First-principles data

crystal	space group	case	functional	remark	result
low-density amorphous structure of InGaZnO4 at 5.24 grams per cubic centimetre	-	O atom (bonded to 1 In, 1 Ga and 1 Zn; 3.02 Å from the defect) at an O vacancy with one H 2.8 Å away (charge -1; as H on metal; the missing O was bonded to 2 Ga and 2 Zn; the metals nearest to the vacant site are Ga at 1.5 Å, Ga at 1.6 Å, Zn at 2.5 Å, Zn at 2.8 Å and Ga at 3.6 Å)	r2SCAN meta-GGA	such values missed their lab check; a learned potential made the glass; metals trap two of the electrons, and in HSE06 such forms are almost never as stable as charge +1; the sign means little, as η is near 1	¹⁷O quadrupolar coupling constant C_Q -4.22 MHz; EFG asymmetry parameter η 0.95
SiC	F-43m	P on Si's site at the Si core of the 90° Shockley partial, Burgers vector 1/6⟨112⟩, line along ⟨110⟩, glide plane (111), core structure: glide set, with the double-period reconstruction, one defect per 12.3 Å of line	r2SCAN meta-GGA	this method missed its lab check in Si	defect–dislocation interaction energy, attraction counted as positive, Fermi energy 0.52 eV above the valence band edge 0.72 eV; defect–dislocation interaction energy, attraction counted as positive, Fermi energy 1.72 eV above the valence band edge 0.72 eV
W (tungsten)	Im-3m	Fe substituting for W at a ⟨100⟩ edge dislocation, ⟨100⟩(011) slip system, dislocation line along ⟨011⟩, one defect every 8.9 Å along the dislocation	RPBE on PBEsol geometries	the same calculation in r2SCAN missed its lab check	defect–dislocation interaction energy, with attraction counted as positive 1.76 eV
interstitial H in a non-crystalline In-Ga-Zn mixed oxide (In:Ga:Zn = 2:1:3 by moles of metal)	-	-	HSE06 (relaxed in HSE06) + transition-state theory with r²SCAN prefactors	a learned potential made the glass; the activation energy is too high, to judge by measurements	standard deviation among samples of the activation energy of the defect diffusivity D, charge +1, 100 to 400 °C 0.16 eV